Simulation summary

Ga6AuAg2Li3O12 (2 0 1) surface [C2/m, monoclinic] by r²SCAN -> surface energy 1.03 J m⁻²
AlMg2LiO4 (1 0 0) surface [Cmmm, orthorhombic] by r²SCAN -> surface energy 1.12 J m⁻²
GdGeBO5 [P21/c] by r2SCAN+U, at the ground state's structure -> Ce(III) 5d level depth below EC (est.) 0.25 eV
La2BC (1 0 0) surface [C2/m, monoclinic] by r²SCAN -> oxygen adsorption energy calculated with the r²SCAN functional -2.90 eV
RuZn3H [Imma] by r²SCAN -> E_f 0.00 eV atom⁻¹
SnTiZn2N4 [Pmn21, orthorhombic] by r²SCAN -> E_f -0.56 eV atom⁻¹
Ta2Hf4RbN9 [Cmcm, orthorhombic] by r²SCAN -> volume per atom 16.2 Å3/atom
V2MgRb2Cs4PoO8 [I-4, tetragonal] by r²SCAN -> volume per atom 28.1 Å3/atom
W2ScAuO8 [C2/c, monoclinic] by HSE -> computed direct band gap 2.57 eV
InSmSrSeS3 [Pnma, orthorhombic] by r2SCAN+rVV10 (remark: 4f levels left out) -> computed bandgap 1.87 eV
Ti2MnO6 [Pbcn, orthorhombic] by r²SCAN -> incompressibility 234 GPa
Sc3SbTe [P4/nmm, tetragonal] by r²SCAN -> volumetric mass density 5.30 g/cc, energy above the lowest-energy combination of other phases 19 meV per atom, cohesive energy Ec 4.44 eV atom⁻¹, density of states at the Fermi level 0.67 per eV per atom
AlSiCN [Pmc21, orthorhombic], carriers: holes by HSE (remark: or more) -> HSE06 hole effective mass along the heaviest direction 50 m0
Sc3AlO6 [R-3], (21-31) surface by r²SCAN -> r2SCAN-calculated energy of nondissociative adsorption of H2 -0.25 eV
InZrSc2P2S2 [R-3m, rhombohedral] by r²SCAN -> magnetic moment per atom 0.00 μB per atom
AlMgGd3Si3O10N2 [I41/a, tetragonal] by r²SCAN -> computed bandgap 2.96 eV